Computed values

HSE06 hybrid DFT run on indium monosulfide in I4/mmm finished: computed band gap = 0.53 eV; vs experiment: InS (orthorhombic, Pnnm): band gap = 1.9 eV
HSE06+D3(BJ) run on AsNS2F6 in C2/m, at p = 0.5 GPa finished: computed band gap = 3.39 eV